[r²SCAN] amorphous In-Ga-O with In:Ga = 1:2, O atom (bonded to 1 In and 2 Ga at 1.84 to 2.22 Å), quenched, defect-free, sample ID 8 (remark: such values missed their lab check; a learned potential made the glass): ¹⁷O quadrupole coupling constant (C_Q) = 4.51 MHz, asymmetry ηQ of the quadrupole coupling tensor = 0.58
[optB88-vdW//rev-vdW-DF2] HCHO* on Ru(0001) bearing 1.9 pre-adsorbed 1,3-cyclohexadiene (chd) molecules per nm², 1.59 nm² cell, chd: 1,3-cyclohexadiene (remark: the same calculation in rev-vdW-DF2 missed its lab check on clean surfaces; the clean surface's cell may differ in width): ΔE_ads relative to the clean surface (positive = weaker adsorption) = -0.10 eV
[G0W0@ωB97X-D3(BJ)//ωB97X-D3(BJ)] gaseous Et2S2, name: diethyl disulfide: binding energy of occupied level 1, counted from the highest, with levels of like energy grouped = 8.9 eV, binding energy of occupied level 2, counted from the highest, with levels of like energy grouped = 9.1 eV, binding energy of occupied level 3, counted from the highest, with levels of like energy grouped = 11.2 eV, binding energy of occupied level 4, counted from the highest, with levels of like energy grouped = 11.9 eV, binding energy of occupied level 5, counted from the highest, with levels of like energy grouped = 12.8 eV, binding energy of occupied level 6, counted from the highest, with levels of like energy grouped = 13.4 eV
[r²SCAN] polar orthorhombic (Pca21) ZrO2 with Ga on 6.25% of the cation sites and compensating vacancies on 1.56% of the O sites, film constrained in plane to the (001) net of the polar phase, biaxially strained by +3%, own lowest-energy orientation, alloy modeled by one Zr30Ga2O63 SQS (remark: not checked against measurements): pseudocubic short-axis length = 4.978 angstrom, intermediate pseudocubic lattice parameter = 5.214 angstrom, longest pseudocubic lattice parameter = 5.439 angstrom
[HSE] AlN, pair made of a calcium dopant on an aluminum site and a zirconium dopant on an aluminum site, charge +1, spin 1/2, about C1 symmetry, nucleus: N with 4 Al at 1.85 to 1.91 Å, 2.78 Å from the atom with the most spin: ¹⁴N HFC principal value Aii (lowest in magnitude) = 0.34 MHz, ¹⁴N principal hyperfine coupling constant (middle by magnitude) = 0.35 MHz, ¹⁴N HFC tensor principal value of greatest magnitude = 9.60 MHz, core polarisation term of the ¹⁴N isotropic HFCC = -2.92 MHz
[DD-r²SCAN] low quartz (SiO2), pair made of a phosphorus dopant on a silicon site and a tin dopant on a silicon site, minimum-energy configuration at every charge state (remark: not checked against measurements): relaxation volume for q = +1, EF at the VBM = 2.2 Å^3, trace of the relaxation volume tensor for q = +1, EF at the CBM = 22.9 Å^3, slope of defect formation energy vs. (001) biaxial tensile strain, charge state +1, Fermi level at VBM = 3 meV/%, dE_f/dε for uniaxial stress ∥ [100] (ε > 0 in tension, q = +1, EF = E_VBM, min. over orientations) = -30 meV/%, max ∂E_form/∂ε for [100] uniaxial stress, tension positive, maximum taken over orientations, charge state q = +1, εF = VBM = 43 meV/%
[r²SCAN+rVV10] P21/c monoclinic phase of Hf0.5Zr0.5O2 with Y dopants on 6.25% of cation sites and P co-dopants on 6.25%, σ = 0, single SQS configuration, Hf14Zr14Y2P2O64 (remark: not checked against measurements): tr(ε∞)/3 = 4.52
[r²SCAN on HSE06 geometries] C in Fd-3m, Au on C's site, charge 0, spin 3/2, about Td symmetry, nucleus: C with 4 C at 1.52 to 1.55 Å, 3.94 Å from the atom with the most spin, mean of 12 alike: spin density integrated over the atom's Voronoi cell = 0.034 electrons
[DD-PBE0 on HSE06 geometries] GaN, pair made of a lithium dopant on a gallium site and a phosphorus dopant on a nitrogen site, charge +1, spin 1/2, about C1 symmetry, nucleus: N with 1 P at 1.75 Å, 2 Ga at 1.99 to 2.00 Å and 1 Li at 2.00 Å, 1.75 Å from the atom with the most spin (remark: this charge is never the stable one): isotropic ¹⁴N hfcc = 1.67 MHz, axial part b of the ¹⁴N hyperfine interaction (A∥ = a_iso + 2b) = 3.49 MHz, CQ(¹⁴N) = 2.99 MHz, spin density integrated over the atom's Voronoi cell = 0.061 electrons
[HSE06 on r²SCAN+rVV10 geometries] 6-layer stack of BN in Ab Ca Ab Bc Ca Ab stacking, registry given bottom first, anions in caps (remark: not checked against measurements): layer 5 character of the conduction-band minimum (bottom layer = 1) = 38 %, layer 6 character of the conduction-band minimum (bottom layer = 1) = 27 %
[r²SCAN-D4//ωB97X-D3(BJ)] oxidative addition Mo(CH2CHCHCH2)2(g) + SiH4(g) → MoH(CH2CHCHCH2)2(SiH3)(g) (remark: the same calculation in ωB97M-V missed its lab check on activation energies; a lower saddle may exist; part of the path wasn't followed, so the barrier may be higher): triplet-path TS enthalpy at 298 K with respect to infinitely separated reactants = -10.9 kJ/mol
[GGA-PBEsol] Ir(111)-(2×2)-O (fcc hollow, 1/4 ML), band of the C-H stretch of CH bonded to two C and Ir (the higher in wavenumber of 2 such; 4 modes per cell) at the reacting site after the step RuCp2 → Ru(C5H5)* + C5H5*, computational cell 1.0 nm² in area (remark: such values missed their lab check in r2SCAN+rVV10; the product may have lower forms): ω_harm (intensity-weighted mean) = 3104 cm⁻¹
[r²SCAN ΔSCF on r²SCAN+rVV10 geometries] (2×1)-reconstructed Si0.5Ge0.5(100) with each dimer atom capped by a single Cl, surface Cl atom (bonded to Mg of the adsorbate; 0.5 Å above the adsorbate-free surface's top heavy atom) beside reacted MgCp2 (turned into C10H10ClMg (with Cl from the slab, on Cl and Si)), at a coverage of 0.82/nm² (remark: its lab check passed, but had no case like this; one random arrangement of the alloy; other products may be lower): Cl 2p3/2 core-level binding energy (CLBE, from the surface's pre-adsorption vacuum level, aligned to one measured peak) = 203.14 eV
[r²SCAN] monoclinic ZrO2, pair made of a lanthanum dopant on a zirconium site and a nitrogen dopant on an oxygen site, minimum-energy configuration at every charge state (remark: the supercell may bias an open shell's anisotropy; not checked against measurements): slope of defect formation energy vs. (001) biaxial tensile strain, charge state +1, Fermi level at VBM = -291 meV/%, linear coefficient of E_f(ε) for uniaxial stress in the [100] direction, ε > 0 in tension, charge state +1, εF at the VBM = -126 meV/%
[BEEF-vdW on rev-vdW-DF2 geometries] unmodified molybdenum (110), ordered monolayer of the phosphonic acid C11H26NO3P (R-PO(OH)2 → RPO3H* + ½ H2, R = 11-aminoundecyl), grafting density 4.77 molecules/nm², 1 per simulation cell (remark: this kind of calculation missed its lab check; such changes were mostly too negative; its size may be too small, as electrons can leak through the layer): ΔΦ = -2.90 eV
[r²SCAN] amorphous form of Ga2O3, O atom (bonded to 4 Ga; 3.75 Å from the defect) at an O vacancy holding two H (charge +2; as one H on metal and a hydroxyl; the missing O was bonded to 3 Ga; nearest metals Ga at 1.7 Å, Ga at 2.1 Å, Ga at 2.9 Å, Ga at 3.3 Å and Ga at 3.4 Å) (remark: such values missed their lab check; a learned potential made the glass; the sign means little, as η is near 1): ¹⁷O quadrupole coupling constant (C_Q) = -2.58 MHz, asymmetry ηQ of the quadrupole coupling tensor = 0.98
[rev-vdW-DF2//r²SCAN+rVV10] F-covered W(100) at a coverage of 10.0 F atoms/nm², starting from the clean surface, reaction F(g) → F(surface), periodic surface cell, 0.80 nm² in area (remark: r2SCAN+rVV10 missed its lab check; r2SCAN+rVV10's magnetism here may be an artefact): ΔEr averaged over coverage from 0 to this value = -5.65 eV
[r²SCAN] TiO2 in I41/amd, anatase structure, in tension along [001], other stresses relaxed (remark: past the first instability in r2SCAN): volume change at 17.5% tensile strain = 5.9 %, volume change at 20% tensile strain = 6.7 %, volume change at 22.5% tensile strain = 7.5 %, volume change at 25% tensile strain = 8.3 %
[r²SCAN+rVV10 on rev-vdW-DF2 geometries] bare Re(0001), ordered monolayer of the phosphonic acid C8H19O3P (R-PO(OH)2 → RPO3H* + ½ H2, R = octyl) (remark: this kind of calculation missed its lab check): grafting density σ with minimum energy per molecule (σ = 3.81, 4.36 or 5.08) = 5.08 molecules/nm²
[ωB97M-V/SMD//B3LYP-D4] aqueous oxidation of the Ge-Ge bond of GeH3-GeH3 (a cluster model of germanium) by H2O2 with NH3, 3 more explicit waters, c(etchant) = 1 mol/L, etchant preassembled, oxidation in one step (remark: this method missed its lab check): electronic complexation energy (reactant complex minus separated reactants) = -24.7 kJ/mol, electronic energy of the transition state relative to the separated reactants (2 Ge-O bonds form, Ge-Ge breaks and O-O breaks) = 92.1 kJ/mol, ΔE_elec of the product complex vs. separated reactants = -375.2 kJ/mol
[rev-vdW-DF2] HI on Si-terminated tetragonal WSi2(112) with 4.8 preadsorbed Cl atoms per nm², slab area 1.24 × 10⁻¹⁴ cm² per cell (remark: this method missed its lab check on clean surfaces; an adsorbed state may be short-lived): ΔE_ads relative to the clean surface (positive = weaker adsorption) = 0.16 eV
[LDA] TiO2:Mg,Sb (rutile, 2 Mg_Ti + 4 Sb_Ti in 12 f.u.), lowest arrangement found, stress-free, space group Pmmn, the ideal rutile cell's axes a ≤ b, single domain at 0 K and fixed strain (remark: the same calculation in r2SCAN+rVV10 missed its lab check; undoped rutile TiO2 comes out much too soft): smallest eigenvalue of the static dielectric tensor = 21.2, middle eigenvalue of ε_static = 31.9, static dielectric constant εs (largest principal component) = 33.9
[r²SCAN+rVV10] Si(100)(2×1) with two F atoms per dimer (one on each Si), etch step F2(g) → F (on a further Si) + F (on the site's neighbour Ge and the site's own Si), with the surface's Ge-Si (the named bond) parted (the first reaction of F2 near the Si-Ge back bond of (*Ge)(*Si)(*SiF)SiF; Ge in place of one of the site's Si neighbours), simulation box with 1.18 nm² in-plane area: shift in the cell's outward dipole moment in the adsorbed-product state, referenced to the surface before the step = -0.06 e Å
[r²SCAN ΔSCF] amorphous indium gallium zinc oxide with an atomic ratio of In:Ga:Zn = 3:1:2, Ga atom (with a share of the trapped electrons; neighbours O at 1.91, 1.91 and 1.93 Å; nearest metal Zn at 2.42 Å; 1.98 Å from the defect) at an O vacancy holding one H (charge -1; as H on metal; the missing O was bonded to 1 In, 1 Ga and 2 Zn; nearest metals Ga at 2.0 Å, Zn at 2.1 Å, Zn at 2.1 Å, In at 2.5 Å and Ga at 3.3 Å) (remark: not checked against measurements; a learned potential made the glass; it may ionize in a larger cell; metals trap two of the electrons, and in HSE06 such forms are almost never as stable as charge +1; without the cell's charged background, about 0.2 eV higher per unit of positive charge): Ga 2p core-level binding energy shift relative to the Ga average in the defect-free film = -0.62 eV